crystal; space group; case; theory; result
hexagonal RhTe; P63mc, hexagonal; -; WC+SOC; electronic DOS in a window of about ±0.2 eV centered on the Fermi energy 0.636 states/eV per atom
monoclinic SnGeSi10; Cm, monoclinic; -3% biaxial strain in the (100) plane; GLLB-SC; calculated band gap E_g 0.52 eV